When tin-119 Mössbauer spectra of tetragonal Pt9AuSn2 in No. 123 is calculated with r2SCAN meta-GGA, the isomer shift against CaSnO3 or SnO2 (Sn) is 1.31 mm/s, the quadrupole splitting (Sn) is 0.09 mm/s, the field gradient Vzz (Sn) is -1.09 ×10²¹ V/m² and the field gradient's asymmetry (Sn) is 0.00.